Task: estimate the vdW-DF-cx result for a neutral Sn-site vacancy (4-fold site) in SnSi3C (space group Cm, monoclinic) (vs. pure elements, 30 atoms/cell) (remark: doubtful: it includes the strain energy of another functional's geometry).
Answer: ΔE_f -0.61 eV

Task: estimate the r²SCAN+SOC result for In3Ag2RhLa3 (space group P31m, trigonal).
Answer: mean density of states in a window of roughly ±0.4 eV centred on E_F 0.833 states/eV per atom

Task: estimate the r²SCAN+SOC result for O substituting for N (site 1 of 7) in Nb4Ta3N7 (space group Amm2, orthorhombic) (14.3% O substitution).
Answer: mean density of states in a window of roughly ±0.4 eV centred on E_F 0.192 states/eV per atom

Q: What does DFT (PBEsol) give for SnSr2BaO (space group P4/mmm, tetragonal)?
A: The shear sound speed (polycrystalline) is 2.559 km/s and the elastic Debye temperature θ_D is 275.7 K.

Task: estimate the DFT-LDA result for a neutral Ni-on-As antisite in NiCa6As2 (space group P-62m, hexagonal) (calculated in a cell of 27 atoms).
Answer: mean density of states in a window of roughly ±0.4 eV centred on E_F 0.550 states/eV per atom

Q: What does r²SCAN+D3(BJ) give for a neutral Cl interstitial in PbLa2Cl2 (space group P-3m1, trigonal) (vs. pure elements, 30 atoms/cell)?
A: The ΔE_f is -2.32 eV.

Task: estimate the DFT (PBEsol) result for Au2NaK2CsAs2 (space group Pm, monoclinic) (remark: doubtful: the cell and its end members may not have kept one structure).
Answer: excess enthalpy over a mechanical mixture of Pm K3NaAu2As2 and Pm Cs3NaAu2As2 14.10 meV/atom

Q: What does r2SCAN meta-GGA give for the ordered RhAs0.5Sb0.5 (001) surface (space group P21/c, monoclinic) (slab thickness = 5.8 Å)?
A: The vacuum work function is 4.81 eV.

Q: What does HSE06 hybrid DFT give for ordered LaP0.2Sb0.8 (space group I4/mmm, tetragonal)?
A: The theoretical band gap is 0.00 eV.

Task: estimate the optB86b-vdW result for the (001) surface of HfFeGe (space group I4/mmm) (19.7 Å film).
Answer: mean density of states in a window of roughly ±0.2 eV centred on E_F 0.716 states/eV per atom, spin polarisation in the vicinity of the Fermi level 3.33 % and maximum local spin moment 1.928 Bohr magnetons

Task: estimate the HSEsol result for the NbTi2Ge2 (100) surface (space group P4/mbm, tetragonal) (slab thickness = 10.2 Å).
Answer: theoretical band gap 0.00 eV

Task: estimate the HSE06 hybrid DFT result for the Al7Cu2Ca3 (100) surface (space group C2/m, monoclinic) (slab thickness = 9.0 Å).
Answer: theoretical band gap 0.00 eV